DFT results

crystal  symmetry  method  remark  formation energy per atom [eV/atom]
VCo4Al3  P4/mmm, no. 123  HSE  -  -0.4
BaHfP2  R-3m, no. 166  PET-MAD-S 1.6 (machine-learned potential)  -  -1.4
Al4NP2As  Pmm2, no. 25  SevenNet-l3i5 (machine-learned potential)  -  -0.6
W4Cr3  R-3m, no. 166  HSE  doubtful: it includes the strain energy of another functional's geometry  0.6
CaSbAsO6  P312  vdW-DF  doubtful: it includes the strain energy of another functional's geometry  -1.7
SrPdO3  P63/mmc, no. 194  HSE  -  -1.4
Sc3P2Bi  P63/mmc  HSE  doubtful: it includes the strain energy of another functional's geometry  -1.4
ordered Ta0.5Nb0.5W2Mo  P-4m2, no. 115  r²SCAN  -  -0.1
Fe2Te  C2/m, no. 12  GGA-PBEsol  -  0.1
Ti5Fe  Cmmm, no. 65  PET-OMat-S (machine-learned potential)  -  -0.1
Au3PSSe3  Cm, no. 8  HSE  doubtful: it relaxed to a cell whose proportions differ from the given one's by over 8%  0.0
CuZrF6  I4/m, no. 87  optB88-vdW  doubtful: it includes the strain energy of another functional's geometry  -3.0
KInSe2  R-3m  HSE  -  -1.0
Cu8In2Sb  C2/m, no. 12  r²SCAN  doubtful: it includes the strain energy of another functional's geometry  0.1
BaAg4Sn  F-43m, no. 216  LDA  doubtful: it includes the strain energy of another functional's geometry  -0.2
Sn5Se7  C2/m, no. 12  r²SCAN  -  -0.4
ordered In0.5Ga0.5P0.75As0.25  Pm, no. 6  GGA-PBEsol  -  -0.2
Pd3Zn  Fm-3m, no. 225  GGA-PBEsol  -  -0.3
Ge4SPoTe2  Fmm2, no. 42  MS-B86bl  doubtful: it includes the strain energy of another functional's geometry  0.0
Mg4PtPdGe2  P-6m2, no. 187  GGA-PBEsol  -  -0.5
Pb2In2O5  Immm, no. 71  HSE  doubtful: it includes the strain energy of another functional's geometry  -0.9
MoPdSe4  P21/c, no. 14  GGA-PBEsol  -  -0.3
CsGeS3  P-1, no. 2  PET-OMat-S (machine-learned potential)  -  -0.7
BiFeO3  R3c  GGA-PBEsol  not the ground state  -1.3